DFT results

Calculations on a Ga atom (bonded to 5 O; to 4 O without the defect; 2.64 Å from the defect) at interstitial H (charge -1; as a hydroxyl; nearest metals Ga at 2.4 Å, In at 2.6 Å, Ga at 2.6 Å, Ga at 2.9 Å and In at 3.2 Å) in In-Ga-O in the amorphous phase (In:Ga at. ratio 1:5) with r2SCAN meta-GGA (remark: not checked against measurements; a learned potential made the glass; metals trap two of the electrons, and in HSE06 such forms are almost never as stable as charge +1; includes a lasting rearrangement of the glass; without the cell's charged background, about 0.2 eV higher per unit of positive charge; with the core hole its sign may differ) yield an initial-state Ga 1s core-level shift (CLS) from the mean Ga binding energy in the defect-free film of -0.01 eV and a defect-induced initial-state shift in the Ga 1s binding energy of the same atom of 0.32 eV.
With r2SCAN meta-GGA, we obtain for a Ga atom (neighbours O at 1.85, 1.94, 2.05 and 2.05 Å; H at 1.72 Å; nearest metal Ga at 2.96 Å; 1.72 Å from the defect) at an O vacancy holding one H (charge +1; as H on metal; the missing O was bonded to 1 In and 2 Ga; nearest metals Ga at 1.9 Å, In at 2.3 Å, Ga at 2.5 Å, Ga at 2.8 Å and Ga at 3.5 Å) in In-Ga-O in the amorphous phase (In:Ga at. ratio 1:2) (remark: not checked against measurements; a learned potential made the glass; without the cell's charged background, about 0.2 eV higher per unit of positive charge; with the core hole its sign may differ) an initial-state Ga 1s core-level shift (CLS) from the mean Ga binding energy in the defect-free film of 0.39 eV and a defect-induced initial-state shift in the Ga 1s binding energy of the same atom of 0.37 eV.
With r2SCAN meta-GGA, we obtain for a Ga atom (bonded to 4 O; 3.63 Å from the defect) at an O vacancy holding one H (charge -1; as H on metal; the missing O was bonded to 2 Ga and 1 Zn; nearest metals Zn at 1.7 Å, Ga at 1.7 Å, Ga at 2.1 Å, Zn at 3.4 Å and Ga at 3.5 Å) in amorphous Ga-Zn oxide (Ga:Zn = 1:1) (remark: not checked against measurements; a learned potential made the glass; metals trap two of the electrons; without the cell's charged background, about 0.2 eV higher per unit of positive charge; with the core hole its sign may differ) an initial-state Ga 1s core-level shift (CLS) from the mean Ga binding energy in the defect-free film of 0.22 eV and a defect-induced initial-state shift in the Ga 1s binding energy of the same atom of 0.01 eV.
With r2SCAN meta-GGA, we obtain for a Ga atom (bonded to 6 O; 3.65 Å from the defect) at interstitial H (charge +1; as a hydroxyl; nearest metals Ga at 2.5 Å, Ga at 2.5 Å, Ga at 2.8 Å, Ga at 2.8 Å and In at 3.0 Å) in amorphous indium gallium zinc oxide with an atomic ratio of In:Ga:Zn = 1:4:1 (remark: not checked against measurements; a learned potential made the glass; without the cell's charged background, about 0.2 eV higher per unit of positive charge; with the core hole its sign may differ) an initial-state Ga 1s core-level shift (CLS) from the mean Ga binding energy in the defect-free film of -0.05 eV and a defect-induced initial-state shift in the Ga 1s binding energy of the same atom of 0.16 eV.
With r2SCAN meta-GGA, we obtain for a Ga atom (bonded to 5 O; 3.46 Å from the defect) at interstitial H (charge -1; as H on metal; nearest metals Zn at 1.6 Å, Ga at 1.9 Å, Ga at 2.9 Å, Ga at 2.9 Å and Ga at 3.0 Å) in amorphous Ga-Zn oxide (Ga:Zn = 2:1) (remark: not checked against measurements; a learned potential made the glass; usually not the lowest form at this charge; without the cell's charged background, about 0.2 eV higher per unit of positive charge; with the core hole its sign may differ) an initial-state Ga 1s core-level shift (CLS) from the mean Ga binding energy in the defect-free film of -0.52 eV and a defect-induced initial-state shift in the Ga 1s binding energy of the same atom of -0.16 eV.
With r2SCAN meta-GGA, we obtain for a Ga atom (bonded to 4 O; 3.76 Å from the defect) at an O vacancy holding two H (charge 0; as two H on metals; the missing O was bonded to 3 Ga; nearest metals Ga at 1.8 Å, Ga at 1.9 Å, Ga at 2.0 Å, Ga at 2.8 Å and Ga at 3.2 Å) in Ga$_{2}$O$_{3}$ in the amorphous state (remark: not checked against measurements; a learned potential made the glass; with the core hole its sign may differ) an initial-state Ga 1s core-level shift (CLS) from the mean Ga binding energy in the defect-free film of 0.32 eV and a defect-induced initial-state shift in the Ga 1s binding energy of the same atom of 0.18 eV.
With r2SCAN meta-GGA, we obtain for a Ga atom (bonded to 4 O; 3.42 Å from the defect) at an O vacancy with two H 2.2 and 4.7 Å away (charge +2; as one H on metal and a hydroxyl; the missing O was bonded to 2 In, 1 Ga and 1 Zn; the metals nearest to the vacant site are Zn at 2.0 Å, Ga at 2.1 Å, In at 2.5 Å, In at 2.9 Å and Ga at 3.2 Å) in amorphous indium gallium zinc oxide with an atomic ratio of In:Ga:Zn = 1:2:1 (remark: not checked against measurements; a learned potential made the glass; without the cell's charged background, about 0.2 eV higher per unit of positive charge; with the core hole its sign may differ) an initial-state Ga 1s core-level shift (CLS) from the mean Ga binding energy in the defect-free film of 0.19 eV and a defect-induced initial-state shift in the Ga 1s binding energy of the same atom of 0.00 eV.